amorphous In-Ga-Zn oxide (In:Ga:Zn = 4:1:1), O atom (bonded to 3 In and 1 Zn; 3.38 Å from the defect) (the higher in coupling of 2 such) at interstitial H (charge +1; as a hydroxyl; nearest metals In at 2.3 Å, In at 2.6 Å, Zn at 2.6 Å, In at 2.6 Å and In at 2.8 Å) / HSE06 on r2SCAN geometries (remark: such values missed their lab check; a learned potential made the glass) / electric quadrupole coupling constant C_Q of the O-17 nucleus: -1.64 MHz